First-principles data

wurtzite ZnO [No. 186], N atom occupying an O lattice site (N(O)), charge 0, spin 1/2, about Cs symmetry, nucleus: Zn with 3 O at 1.96 to 1.98 Å and 1 N at 2.01 Å, 2.01 Å from the atom with the most spin
functional: DD-PBE0 on HSE06 geometries
remark: its structure isn't quite that of the measured centre
zinc-67 nuclear quadrupole coupling constant (NQCC): -10.3 MHz
Voronoi spin population of the atom: 0.046 electrons

InGaZnO₄ [No. 10], Li atom occupying a Zn lattice site (Li(Zn)), Ga and Zn ordered in rows, charge 0, spin 1/2, about C1 symmetry, nucleus: Zn with 4 O at 1.97 to 2.03 Å, 2.03 Å from the atom with the most spin
functional: DD-PBE0 on HSE06 geometries
zinc-67 nuclear quadrupole coupling constant (NQCC): 13.5 MHz
Voronoi spin population of the atom: -0.001 electrons